Calculated properties

| Formula | Space group | Case | Method | Result |
|---|---|---|---|---|
| LaAuGa | #44 | (001) facet, top layer half a plane of Au, then 2 Ga and, on the other side, top layer half a plane of Au, then La | r²SCAN | mean surface energy 1.32 J/m²; mean tensile surface stress averaged over directions 0.4 N/m |
| ordered Na5.5Li2.5Ba7N3 | #216 | (100) facet, top layer Ba, then N and, on the other side, top layer 2 Na, then 2 Li, Ba, 4 Na and 2 Li | r²SCAN | mean surface energy 0.28 J/m²; mean tensile surface stress averaged over directions 0.1 N/m |
| TaFeP | #62 | (100) facet, top layer Ta, then Ta and, on the other side, top layer Fe, then P | r²SCAN | mean surface energy 3.00 J/m²; mean tensile surface stress averaged over directions 2.8 N/m |
| YIrSi3 | #107 | (101) facet, top layer half a plane of Y, then Si | r²SCAN | mean surface energy 1.43 J/m²; mean tensile surface stress averaged over directions 1.5 N/m |
| Sc2MgSi2 | P4/mbm | (100) surface, ending in Mg over Si and, on the other side, ending in Si over Sc | r²SCAN | mean surface energy 1.52 J/m²; mean tensile surface stress averaged over directions 1.3 N/m |
| Y2Sc4Al3C3 | #15 | (20-1) facet, top layer Sc, then C and Sc and, on the other side, top layer Sc, then C and Y | r²SCAN | mean surface energy 1.53 J/m²; mean tensile surface stress averaged over directions 0.5 N/m |
| L10 MnPd | P4/mmm | (001) surface, ending in Mn over Pd and, on the other side, ending in Pd over Mn | r²SCAN | mean surface energy 1.93 J/m²; mean tensile surface stress averaged over directions 1.0 N/m |
| Pd5AuGe | P4/mmm | (100) surface, ending in Pd3Ge over Pd2Au and, on the other side, ending in Pd2Au over Pd3Ge | r²SCAN | mean surface energy 1.43 J/m²; mean tensile surface stress averaged over directions 1.8 N/m |
| double perovskite Sr2GdRuO6 | - | (001) facet, top layer O, then 2 Sr and, on the other side, top layer 2 O, then GdRu | r²SCAN | mean surface energy 1.14 J/m²; filled surface states above valence top 0.46 eV; mean tensile surface stress averaged over directions 0.7 N/m |
| Hf2Cr2C3 | #12 | (100) facet, top layer C, then Hf and, on the other side, top layer Hf, then Cr | r²SCAN | mean surface energy 3.02 J/m²; mean tensile surface stress averaged over directions -0.5 N/m |
| SrZn2AlGe | #44 | (112) facet, top layer Zn, then SrZnAl and, on the other side, top layer Ge, then SrZnAl | r²SCAN | mean surface energy 0.88 J/m²; mean tensile surface stress averaged over directions 1.1 N/m |
| Y2CuGe6 | #38 | (011) facet, top layer Ge, then Ge and Cu and, on the other side, top layer Ge, then Y, Ge and Ge | r²SCAN | mean surface energy 0.86 J/m²; mean tensile surface stress averaged over directions 1.1 N/m |
| Tm3Ni6Al2 | Im-3m | (110) surface, ending in 2 Tm over 5 Ni and, on the other side, ending in Tm2Ni2Al2 over 2 Tm | r²SCAN | mean surface energy 1.65 J/m²; mean tensile surface stress averaged over directions 1.3 N/m |
| ordered Mg0.75Zn0.25O | #221 | (310) facet, top layer half a plane of Mg2O2, then MgZnO2 | r²SCAN | mean surface energy 1.47 J/m²; filled surface states above valence top 0.17 eV; empty surface states below conduction bottom 0.84 eV; mean tensile surface stress averaged over directions 2.2 N/m |
| TaPtAl | #216 | (100) facet, top layer Pt, then TaAl and, on the other side, top layer TaAl, then Pt | r²SCAN | mean surface energy 2.60 J/m²; mean tensile surface stress averaged over directions 1.8 N/m |
| Er5Au2Bi | I4/mcm | (001) surface, ending in Bi over 2 Er and, on the other side, ending in 2 Er over ErAu2 | r²SCAN | mean surface energy 0.92 J/m²; mean tensile surface stress averaged over directions 0.7 N/m |